RPBE//rev-vdW-DF2 run on CH3C(C)C(CH)O* fragmentation step giving CH3C(C)CO* + CH* on an Ru(0001) slab finished: transition-state energy relative to the adsorbed reactant = 0.47 eV